Compound	Symmetry	Functional	Mean distance from the Ti site to its 10 nearest neighbours [Å]
TiGeSi	C2/m	r²SCAN	2.736